Calculated properties

wurtzite AlN (space group P63mc), zinc substitutional on aluminum neighboring a carbon substitutional on nitrogen, charge -1, spin 1/2, about C3v symmetry, nucleus: Al with 4 N at 1.86 to 1.90 Å, 4.89 Å from the atom with the most spin, mean of 3 alike; PBEsol on HSE06 geometries (remark: the isotropic part lacks core polarization); ²⁷Al Fermi contact coupling A_iso 5.91 MHz; b(²⁷Al) = (A_∥ − A_iso)/2 1.03 MHz